DFT results

* product complex of the vapor-phase ligand redistribution TaH2F3 + AlH3 → TaH3F2 + AlH2F, singlet state: r²SCAN-D4//ωB97X-D3(BJ) (remark: not checked against measurements) enthalpy change from the free reactants at 298 K -146.4 kJ/mol